Calculated properties

* Ga2InScO6 (R3), +2.4% (0001) biaxial strain: HSE06 hybrid DFT theoretical energy band gap 4.11 eV
* CdAlInO4 (R3m): HSE06 hybrid DFT theoretical energy band gap 2.40 eV